Computed values

- α-cristobalite SiO2(101) slab with single (Q3) silanols at a coverage of 4.9 nm⁻², Sc atom (bonded to 11 C, and to O of the surface) of intact adsorbed ScCp3, areal coverage of 0.61 per square nanometer: HSE06 ΔSCF on r2SCAN+rVV10 geometries (remark: not checked against measurements; partly dissociated, with a bond stretched by over 18%; less sure for a transition metal in a compound) core-level Sc 2p3/2 binding-energy shift (relative to Sc bonded to 15 C in gaseous ScCp3) -0.65 eV
- gaseous tris(methylcyclopentadienyl)scandium (Sc(MeCp)3), Sc atom (bonded to 15 C), in the isolated-molecule limit: r2SCAN ΔSCF on r2SCAN+rVV10 geometries (remark: its lab check passed, but lacked some of these elements; less sure for a transition metal in a compound) core-level Sc 2p3/2 binding-energy shift (relative to Sc bonded to 15 C in gaseous ScCp3) -0.36 eV, initial-state part of the Sc 2p3/2 shift (relative to Sc bonded to 15 C in gaseous ScCp3) -0.25 eV, final-state (screening) part of the Sc 2p3/2 shift (relative to Sc bonded to 15 C in gaseous ScCp3) -0.11 eV